Simulation summary

Compound  Symmetry  Case  Theory  Remark  Formation energy [eV per atom]
tetragonal Sn₂FeTe₂F₂  P4̄m2  -  DFT-r2SCAN  -  -1.0
Cd2Al2Te5  P-3m1  -  MACE-MPA-0+D3(BJ) (machine-learned potential)  -  -0.3
orthorhombic Y₄SnPTe₂  Imma  -  DFT-r2SCAN  -  -1.5
monoclinic Pb₄Sn₂S₃Se₃  Cm  -  DFT-r2SCAN  -  -0.6
orthorhombic Mo₃NbCN₃  Amm2  -  TM  -  -0.4
orthorhombic HfPtO₄  Cmmm  started as P2/m  r2SCAN+rVV10  doubtful: it includes the strain energy of another functional's geometry  -2.3
orthorhombic Rb₄AuH₃  Fmmm  -  DFT (LDA)  doubtful: it includes the strain energy of another functional's geometry  -0.2
tetragonal Rh₄IrPtAl₆  P4/mmm  -  DFT (LDA)  doubtful: it includes the strain energy of another functional's geometry  -1.1